B3N2P (Imm2, no. 44)
functional: BLYP
softest optical mode frequency at q = 0 (negative if unstable): 384.9 cm⁻¹

YInLi2Se4 (P2/m, no. 10)
functional: PET-MAD-S 1.6 (machine-learned potential)
softest optical mode frequency at q = 0 (negative if unstable): 55.79 cm⁻¹

LaBiAl2O6 (Imm2), +3% uniaxial strain along [100]
functional: DFT (r2SCAN)
softest optical mode frequency at q = 0 (negative if unstable): 34.18 cm⁻¹

PdNiPt8 (P4/m, no. 83), under biaxial strain of +1.6% in the (001) plane, other dimensions fixed
functional: DFT (r2SCAN)
remark: doubtful: the run may have ended in a false, metastable or unconverged electronic or spin state
softest optical mode frequency at q = 0 (negative if unstable): -213.9 cm⁻¹

Pd2Ta (Cmcm, no. 63), +1.6% equibiaxial strain in (001)
functional: HISS+SOC
remark: doubtful
softest optical mode frequency at q = 0 (negative if unstable): 24.45 cm⁻¹

ScRbO2 (P63/mmc, no. 194), at 6 GPa
functional: DFT (LDA)
softest optical mode frequency at q = 0 (negative if unstable): 84.21 cm⁻¹

KIF2 (P63/mmc, no. 194), +1.5% equibiaxial strain in (10-10)
functional: DFT-PBEsol
softest optical mode frequency at q = 0 (negative if unstable): -25.02 cm⁻¹

Al4NP2As (P-4m2), on the lattice of Ga4NP2As
functional: DFT-PBEsol
softest optical mode frequency at q = 0 (negative if unstable): 84.89 cm⁻¹

Ga5InAs6 (P31m, no. 157), uniaxially strained by +1.5% along [11-20]
functional: hybrid DFT (HSE06)
softest optical mode frequency at q = 0 (negative if unstable): 57.11 cm⁻¹

InZnAgMn (P4mm, no. 99), uniaxially strained by -1.5% along [110]
functional: DFT-PBEsol
remark: doubtful: it relaxed to a cell whose proportions differ from the given one's by over 8%
softest optical mode frequency at q = 0 (negative if unstable): 74.32 cm⁻¹

GaBP2 (P-4m2, no. 115)
functional: PET-OMAD-S (machine-learned potential)
softest optical mode frequency at q = 0 (negative if unstable): 157.9 cm⁻¹

tungsten (W) (P6/mmm, no. 191)
functional: GFN1-xTB (tight binding)
softest optical mode frequency at q = 0 (negative if unstable): -167.7 cm⁻¹